With transition-state theory on optB88-vdW//r²SCAN+rVV10, we obtain for the reaction C4H10O3P* → C4H9* + HO3P* at a full inhibitor layer of butylphosphonic acid (bound by BuPO3H2 → PC4H10O3* + H*; 3.8 per nm²) on clean (001) surface of C54-type TiSi₂ (1.57 nm² cell) (remark: r2SCAN+rVV10 missed its lab check on layers' densities and losses; the slab has a lower form; with estimated vibrations) a log10 of the forward rate constant in s⁻¹ at 250 °C of -14.2.